LaAlO₃, Wᵢ migration, rhombohedral, charge state +2, unpaired electrons: 2
functional: HSE06
remark: If the spin changes on the way, to 0 unpaired electrons, the barrier in r2SCAN could be as low as 1.05 eV, or lower if opposite spins part; If the spin changes on the way, to 0 unpaired electrons, the barrier in HSE06 could be as low as 1.02 eV, or lower if opposite spins part; this method missed its lab check
migration barrier (along [1 2 -1]): 1.48 eV

Cs3Zr7BCl20 (R-3c), (10-11) surface, ending in Cl (out of ZrCl3) over 2 Cl (out of ZrCl4), ZrCl (out of ZrCl3), Cl, Zr, Cl, 2 Cl and Zr, from the bulk band edges
functional: r²SCAN+rVV10
ionization potential: 5.09 eV

half-Heusler YPtSb, Sb-site N (N_Sb)
functional: r²SCAN with HSE06 band edges
zero phonon line (electron capture at charge 0): 0.61 eV
relaxation energy (electron capture at charge 0): 0.07 eV
emission peak if radiative (electron capture at charge 0): 0.54 eV
emission width at 300 K (electron capture at charge 0): 0.14 eV

AlN, Inᵢ migration, wurtzite, charge state +3
functional: HSE06
remark: r2SCAN's barrier changed by +0.38 eV from the smaller supercell to the larger, so it may not be converged in the cell's size; In r2SCAN a form with the displaced host atom further from the guest, or the host further rearranged, lies up to 0.3 eV below the lowest compact form; r2SCAN's value in the smaller cell, where this and the later corrections are taken, differs from the larger cell's by 0.31 eV; this method missed its lab check
migration barrier (within the (0 0 1) plane): 1.95 eV

beta-Si3N4 (P63/m), Al on Si's site next to Mg on Si's site
functional: HSE06
remark: the host may rearrange around Al_Si–Mg_Si(+1)
transition level above valence band (+1/0): 0.02 eV
transition level below conduction band (+1/0): 5.76 eV

UTe4Br5 (P-1), (011) surface, ending in Br over U, from the bulk band edges
functional: r²SCAN+rVV10
electron affinity: 5.20 eV

MoO₃-II (P2₁/m), interstitial H (Hᵢ)
functional: HSE06
transition level above valence band (+1/0): 2.41 eV
transition level below conduction band (+1/0): 1.14 eV
transition level above valence band (0/-1): 3.03 eV
transition level below conduction band (0/-1): 0.52 eV

Gd₂Si₂O₇ (P2₁/c), (010) surface plane, terminated by O (out of GdO), with a half layer of O, a half layer of O, Si, O, Gd (out of GdO) and GdSiO beneath
functional: r2SCAN
moment within spheres of topmost atoms (Gd): 6.83 μB

Ba₅Sn₃ (I4/mcm), (112) surface plane, terminated by a half layer of Ba, with Ba beneath
functional: r2SCAN
work function: 1.91 eV

NaW₂O₅(AsO₄) (P2₁2₁2₁), Na-site Pm (Pm_Na), defect formation energy minimized over growth conditions
functional: r²SCAN with HSE06 band edges
remark: further charges may be stable
formation energy with Fermi level in mid gap: -1.13 eV

GdReB₄ (Pbam), (010) surface plane, B-terminated, with B and Gd beneath
functional: r2SCAN
outer atoms move out from slab middle (B): -0.18 Å

CsSCN (Pnma), (010) surface plane, CsSCN-terminated, with CsSCN beneath, from the bulk band edges
functional: r²SCAN+rVV10
electron affinity: 0.87 eV